DFT results

At the DFT (r2SCAN) level, ScZr₂Pd₃ [#123] shows a formation energy of -0.69 eV/atom.
At the DFT (r2SCAN) level, Cr2Ni9Pd [P4/mmm] shows a formation energy of 0.04 eV/atom.
At the DFT (r2SCAN) level, CuMnIn₄S₈ [#160] shows a formation energy of -0.75 eV/atom.
According to DFT (r2SCAN), Sc₄Ga₂S [#12] has a formation energy of -1.01 eV/atom.
At the DFT (r2SCAN) level, SrGaSbO5 [C2/c] shows a formation energy of -2.27 eV/atom.
At the DFT (r2SCAN) level, Zr₃Pd₃ZnIn₂ [#38] shows a formation energy of -0.66 eV/atom.
According to r2SCAN+rVV10, AgCuZnSiTe₄ [#82] has a formation energy of -0.18 eV/atom.
According to DFT (r2SCAN), Ca₂AuZn₂As₃ [#194] has a formation energy of -0.85 eV/atom.
At the DFT (r2SCAN) level, HfMoAg [#129] shows a formation energy of -0.09 eV/atom.
According to r2SCAN+rVV10, K₂U₂HfTe₆ [#12] has a formation energy of -1.14 eV/atom.
According to r2SCAN+U+rVV10, TiICl₂ [#38] has a formation energy of -1.53 eV/atom.
According to DFT (r2SCAN), Ag₆InO₈Cl [#225] has a formation energy of -0.47 eV/atom.
At the DFT (r2SCAN) level, La2As4O9 [P-1] shows a formation energy of -2.22 eV/atom.
At the r2SCAN+rVV10 level, La₅BiSe₄ [#71] shows a formation energy of -2.05 eV/atom.
According to DFT (r2SCAN), Sc₅Co₂Rh [#140] has a formation energy of -0.38 eV/atom.
According to r2SCAN+U, SrFeRhO₆ [#149] has a formation energy of -1.50 eV/atom.